Computed values

| Crystal | Space group | Functional | DOS within ~0.2 eV of EF [states/eV per atom] |
|---|---|---|---|
| Rh2CdZn3 | Cmmm | DFT-HSE06 | 0.287 |